DFT results

When a full inhibitor layer of bis(dimethylamino)dimethylsilane (bound by SiMe2(NMe2)2 + H* → SiC4H12N* + C2H7N) on a-HfO2 (6.7 OH/nm²) (grafting density 1.7 molecules/nm², 1.19 nm² simulation cell) is calculated with r2SCAN+rVV10 (remark: one patch of a glass that a learned potential made; sensitive to the site; the full layer is bonded otherwise than a lone molecule), the mean surface-adsorbate Si-O bond length is 1.63 angstrom, the mean qB of the largest adsorbed fragment of each molecule is 0.88 e and the dipole moment change per cell with respect to the uninhibited surface (positive end outward = positive) is 0.23 e Å.

We ran transition-state theory on HSE06-D3(BJ)//r2SCAN+rVV10 on the reaction N-H* + PH3 → N-PH2* + H2 on amorphous Si2N2O with 1.7 NH2, 3.4 OH and 3.4 NH per nm² (1.18 nm² cell, gas at 10 Pa) (remark: r2SCAN+rVV10 missed its lab check on sticking probabilities; its edge-sharing tetrahedra may be unusually reactive; one patch of a glass that a learned potential made; the slab has a lower form) and found that its log10 of the first-order rate constant for reaction of the adsorbed species, in s⁻¹, at 250 °C is -12.3.

When the gas-phase reaction AuMe(SMe2) → AuMe + Me2S is calculated with a collision-limit estimate on ωB97M-V//PBE0-D3(BJ) (remark: not checked against measurements), the log10 of the upper limit to the high-pressure-limit rate constant (s⁻¹) at 200 °C is 2.6, the log10 of the upper limit to the high-pressure-limit rate constant (s⁻¹) at 300 °C is 5.1 and the log10 of the upper limit to the high-pressure-limit rate constant (s⁻¹) at 400 °C is 6.9.

We ran HSE06+D3(BJ)//r2SCAN+rVV10 on a 6-atom Au cluster on the hydroxylated α-Al2O3(0001) surface (bridging OH density 15.3 nm⁻²) (unreacted on the surface) (remark: the same calculation in r2SCAN+rVV10 missed its lab check; a larger cell may hold a lower, longer shape; the flat form isn't level) and found that its energy of the heaped or upright form less the flat-lying form is 0.25 eV.

When the Si-terminated NiSi2(111) surface with one Si atom at 4.6 Å depth replaced by Ni is calculated with rev-vdW-DF2 (remark: this method missed its lab check on pure metals), the substitutional formation energy referenced to ferromagnetic solid Ni and to solid Si is -0.46 eV.

When HfO2:Si (Pca2₁, Si on 6.25% of cation sites) (single-domain (111) epitaxial film at +2% in-plane biaxial strain, single Hf30Si2O64 SQS, 1 ∥ long axis, 3 ∥ polarization defined relative to the fluorite phase) is calculated with DFT-PBEsol (remark: not checked against measurements; the polar phase is strongly distorted), the piezoelectric coefficient e33 is -2.50 C m⁻², the piezoelectric coefficient e31 is -3.20 C m⁻², the piezoelectric coefficient e32 is -2.27 C m⁻², the piezoelectric coefficient e15 is -0.34 C m⁻² and the piezoelectric coefficient e24 is 0.79 C m⁻².

When the gas-phase dissociative electron attachment e⁻ + WSF4 → WSF3 + F⁻ is calculated with r2SCAN-D4//ωB97X-D3(BJ) (remark: not checked against measurements), the 0 K thermochemical threshold energy is 2.32 eV.

We ran DLPNO-CCSD(T)/CBS//B3LYP-D4 plus ωB97M-V/SMD solvation with no outer waters and a literature proton hydration energy on the aqueous equilibrium [Bi(NH3)2(H2O)6]³⁺ ⇌ [Bi(NH3)2(OH)(H2O)3]²⁺ + 2 H2O + H⁺ (remark: the same calculation in ωB97M-V/SMD missed its lab check; the method's mean absolute error on like measurements is 4.4 log units) and found that its dissociation constant (pKa, 25 °C) is -5.5.

We ran r2SCAN+rVV10 on a 5-layer stack of WSe2 in AbA BaB CbC BaB AbA stacking (sites lettered from the bottom, anions in capitals) (remark: not checked against measurements) and found that its energy of the valence band top at the Gamma point measured from the vacuum level above is -5.084 eV, its layer 1 character of the valence-band maximum (bottom layer = 1) is 6 %, its layer 2 character of the valence-band maximum (bottom layer = 1) is 27 %, its layer 3 character of the valence-band maximum (bottom layer = 1) is 33 %, its layer 4 character of the valence-band maximum (bottom layer = 1) is 27 % and its layer 5 character of the valence-band maximum (bottom layer = 1) is 6 %.

We ran DFT (r2SCAN) on an In atom (bonded to 5 O; to 4 O without the defect; 3.32 Å from the defect) at interstitial H (charge +1; as a hydroxyl; nearest metals Zn at 2.5 Å, Zn at 2.5 Å, In at 2.7 Å, In at 2.9 Å and Zn at 3.1 Å) in indium zinc oxide (amorphous, 1 In per 2 Zn) (remark: such values missed their lab check, which had only other elements; a learned potential made the glass; includes a lasting rearrangement of the glass) and found that its nuclear quadrupole interaction constant C_Q(¹¹⁵In) is -160 MHz and its quadrupole asymmetry parameter η is 0.56.

When the formation of RhH(SiH3)Cl(PF3) from RhCl(PF3) and SiH4 by gas-phase oxidative addition is calculated with ωB97M-V on a saddle from the learned potential OrbMol-v2 (remark: not checked against measurements; DFT didn't confirm this saddle), the saddle-point electronic energy relative to the reactant asymptote on the singlet PES (step 2 of 2) is -60.8 kJ/mol.

When the reaction Co(Me-amd)2(g) + 2/3 Si3H8(g) → CoSi2(s) + 2 CH3NC(CH3)NCH2(g) + 11/3 H2(g) (Me-amd: N,N'-dimethylacetamidinate) is calculated with optB88-vdW//rev-vdW-DF2 (remark: this method missed its lab check, putting depositions too far uphill), the reaction energy (electronic) is 0.09 eV, the free energy of reaction, ΔGr, at 200 °C and a partial pressure of 1 bar for each gas is -2.42 eV, the free energy of reaction, ΔGr, at 300 °C and a partial pressure of 1 bar for each gas is -2.85 eV and the free energy of reaction, ΔGr, at 400 °C and a partial pressure of 1 bar for each gas is -3.29 eV.

We ran harmonic transition-state theory on r2SCAN+rVV10//rev-vdW-DF2 on NH2N* → NHN* + H* on Hf/N-terminated HfN(100) (remark: the same calculation in rev-vdW-DF2 missed its lab check on barriers; the program warned about an electronic state) and found that its decadic logarithm of the forward rate coefficient in s⁻¹ at 200 °C is 6.3, its decadic logarithm of the forward rate coefficient in s⁻¹ at 300 °C is 7.5, its decadic logarithm of the forward rate coefficient in s⁻¹ at 400 °C is 8.4 and its log10 of the backward rate constant in site⁻¹ s⁻¹ at 300 °C and unit coverages is -0.3.

We ran rev-vdW-DF2 on the H2* + Cl* → HCl* + H* step on the N/Ti-terminated (100) facet of TiN (remark: freeing the products takes more than this barrier; a reactant or product has no intact minimum) and found that its dTS(H–H) of the breaking bond is 3.76 angstrom, its r(H···Cl) of the newly forming bond in the transition structure is 1.30 angstrom, its modulus of the imaginary harmonic frequency of the transition structure on a rigid slab is 211 cm⁻¹, its Bader charge on the adsorbate in the transition state (net) is -0.51 e and its ΔZPE‡ (forward) is -0.03 eV.

We ran ωB97M-V//ωB97X-D3(BJ) on CO neutral loss (AlCl3(CO)⁻ → AlCl3⁻, gas phase) (remark: not checked against measurements) and found that its dissociation energy (T = 0 K) is 0.79 eV.

We ran TASK on the C interstitial near the SiO2/4H-SiC(11-20) interface (0.9 Å into the amorphous SiO2 from interface 1, bonded to 1 C + 1 O at charge +2, bonded to 1 O at charge -2) (remark: one site in one model; shallow levels aren't counted; includes a wider rearrangement of the stack; the defect moves or rebonds away from this site; its depth differs with its charge) and found that its stable charge state in the p-type limit (EF at the top of the 4H-SiC valence band) is 2 e and its thermodynamically stable charge state with the Fermi level at the 4H-SiC CBM is -2 e.

When a Ga atom (bonded to 4 O at 1.84 to 1.89 Å) (the lower in coupling of 2 such) in amorphous In-Ga oxide (In:Ga = 1:5) (defect-free, quenched sample 1) is calculated with HSE06 on r2SCAN geometries (remark: such values missed their lab check; a learned potential made the glass), the C_Q (e²qQ/h) of ⁷¹Ga is -3.6 MHz.

When interstitial H in 3C-SiC [F-43m] (charge -1, no free-carrier scattering, 1e20 defects/cm³) is calculated with HSE06 (partly with r2SCAN force constants) + T-matrix and Boltzmann transport (remark: the same calculation in r2SCAN missed its lab check on dopants that give free carriers; the defect's scattering is probably a little low), the mean phonon scattering rate at 2 THz due solely to defect-induced IFC changes is 0.064 ns⁻¹, the mean phonon scattering rate at 3 THz due solely to defect-induced IFC changes is 0.36 ns⁻¹, the mean phonon scattering rate at 4 THz due solely to defect-induced IFC changes is 1.4 ns⁻¹, the mean phonon scattering rate at 6 THz due solely to defect-induced IFC changes is 24 ns⁻¹, the mean phonon scattering rate at 8 THz due solely to defect-induced IFC changes is 130 ns⁻¹ and the mean phonon scattering rate at 12 THz due solely to defect-induced IFC changes is 44 ns⁻¹.

We ran ωB97X-D3(BJ) on the saddle point for the gas-phase WF6 + N2H4 → W(NH2NH)F5 + HF protonolysis reaction (singlet PES) and found that its interatomic distance R(W-F) of the cleaving bond is 2.52 angstrom, its W-F Mayer bond order (breaking bond) is 0.24, its interatomic distance R(H-N) of the cleaving bond is 1.55 angstrom, its H-N Mayer bond order (breaking bond) is 0.20, its W···N separation in the nascent bond is 2.06 angstrom and its Mayer bond order of the developing tungsten–nitrogen bond is 1.06.

When the reaction GeH3Cl(g) → GeH3* + Cl* (dissociative adsorption) at the two atoms of one dimer (bare Si and bare Si) on otherwise hydrogen-terminated Si(001)-2×1 surface (computational cell spanning 2.36 nm^2) is calculated with transition-state theory on r2SCAN+rVV10 (remark: this method missed its lab check on barriers), the log10 surface reaction rate constant (s⁻¹, from the adsorbed state, 800 °C) is 11.9 and the log10 surface reaction rate constant (s⁻¹, from the adsorbed state, 1000 °C) is 12.0.

When Rh2P [Fm-3m] is calculated with RPBE (remark: not checked against measurements), the SF, summed over both spins is 31.0 Å⁻², the ⟨vF⟩ is 8.40 ×10⁵ m/s and the g(EF), electronic density of states per atom at the Fermi level is 0.335 states/(eV atom).

We ran PBE0-D3(BJ)//ωB97X-D3(BJ) on dissociative electron attachment to gas-phase MoOBr2 yielding Br⁻ and MoOBr (remark: not checked against measurements) and found that its 0 K thermochemical threshold energy is 0.54 eV.

We ran hybrid DFT (HSE06) on a Si atom (bonded to 1 H at 1.46 Å and 3 O at 1.61 to 1.62 Å; 1.2 Å into the amorphous SiO2 from the interface) in a stack of SiO2 on Si(111) (model 2) (remark: one small model of the interface) and found that its ground-state intrinsic atomic orbital charge q_IAO of Si is 1.53 e.

When interstitial silicon (Si_i) in palladium silicide (Pd2Si) [P-62m] is calculated with RPBE + defect scattering theory (remark: not checked against measurements; the crystal distorts easily, so it may depend on the cell; a host atom left its site as it relaxed; may depend on the cell's size; may not be converged with the cell's size), the orientationally averaged specific residual resistivity (dilute limit) is 35.7 μΩ cm per at.%.